First-principles data

When hexagonal TaBa<sub>3</sub>N<sub>3</sub>Cl<sub>2</sub> (space group P6<sub>3</sub>cm) is calculated with r²SCAN, the electron effective mass is 1.30 m_0.
When hexagonal PtLuAs (space group P6<sub>3</sub>/mmc) is calculated with r²SCAN, the ρ × λ (worst axis) is 44.6 ×10⁻¹⁶ Ω m².
We ran r2SCAN+rVV10 shifted to the HSE06 gap on Hg2SiTe4 (space group I-4) and found that its long-wavelength refractive index is 3.30, its high-frequency dielectric constant is 10.9, its optical constant n at 589 nm is 4.29, its optical birefringence (λ → ∞) is 0.119, its birefringence value (Δn) at λ = 589 nm is 0.308 and its E<sub>onset</sub> (direct absorption, α = 1/μm) is 1.38 eV.
When monoclinic Na<sub>3</sub>FeSiO<sub>7</sub>C (space group P2<sub>1</sub>/m) is calculated with r2SCAN+U shifted to the HSE06 gap, the refractive index along the b axis at 589 nm is 1.67, the real part of the refractive index for E ∥ a at 589 nm is 1.70 and the index of refraction for c-polarized light (589 nm) is 1.73.
When Zr4NbTe4 (space group I4/m) is calculated with r²SCAN, the mean Bader charge on zirconium atoms is 1.22 e, the mean Bader charge on niobium atoms is -0.02 e and the mean Bader charge on tellurium atoms is -1.22 e.
When orthorhombic Rb<sub>2</sub>CsBO<sub>3</sub> (space group Pmmn) is calculated with r²SCAN, the mean Cs Bader volume is 36.6 Å^3, the mean Rb Bader volume is 24.5 Å^3, the mean B Bader volume is 1.8 Å^3 and the mean O Bader volume is 18.5 Å^3.
When monoclinic PuLiKO<sub>3</sub> (space group P2<sub>1</sub>/m) is calculated with r2SCAN+U, the nearest-neighbour Li–O distance is 1.88 Å, the nearest-neighbour Pu–O distance is 2.13 Å and the nearest-neighbour K–O distance is 2.81 Å.
We ran r2SCAN+U+rVV10 on CsCaMnCl5 (space group C2/c) and found that its mean Cs Bader volume is 38.4 Å^3, its mean Ca Bader volume is 13.2 Å^3, its mean Mn Bader volume is 14.3 Å^3 and its mean Cl Bader volume is 36.2 Å^3.
We ran r²SCAN on hexagonal CuPtLa (space group P6<sub>3</sub>/mmc) and found that its abs. cross section per particle volume (small sphere in water, 400–700 nm) is 15 μm²/μm³ and its abs. cross section per particle volume (small sphere in water, 700–1350 nm) is 7.6 μm²/μm³.
We ran HSE06 on cubic Mo<sub>2</sub>CaO<sub>4</sub> (space group Fd-3m) and found that its largest sphere-integrated Mo moment magnitude is 1.73 μB.
We ran r²SCAN on monoclinic Cr<sub>5</sub>InS<sub>8</sub> (space group C2/m) and found that its effective mass of holes at an angle of 14° to [10−1] is 0.94 m_0, its hole mass along the b-axis is 2.6 m_0 and its effective mass of holes at an angle of 25° to [101] is 28 m_0.
When SrPt5Al2 (space group Immm) is calculated with r²SCAN, the strontium 4d density of states at the Fermi energy per eV per strontium atom is 0.18, the platinum 5d density of states at the Fermi energy per eV per platinum atom is 0.24 and the aluminum 3p density of states at the Fermi energy per eV per aluminum atom is 0.22.
We ran r²SCAN on orthorhombic Al<sub>2</sub>ZnMg<sub>8</sub> (space group Immm) and found that its bulk modulus B is 47 GPa.
When tetragonal V<sub>4</sub>Ti (space group P4<sub>2</sub>/mnm) is calculated with r²SCAN, the mean Ti Bader volume is 12.4 Å^3 and the mean V Bader volume is 14.7 Å^3.
We ran r2SCAN+U on trigonal USrKCl<sub>6</sub> (space group P-31c) and found that its mean Bader charge on potassium atoms is 0.89 e, its mean Bader charge on strontium atoms is 1.64 e, its mean Bader charge on uranium atoms is 2.14 e and its mean Bader charge on chlorine atoms is -0.78 e.
We ran r²SCAN on monoclinic AuPdF<sub>6</sub> (space group P2<sub>1</sub>/c) and found that its shear modulus G is 11.2 GPa, its elastic modulus is 29.9 GPa, its Poisson's ratio ν is 0.34, its density is 6.13 g/cm³, its K is 30.5 GPa and its universal anisotropy index A^U is 13.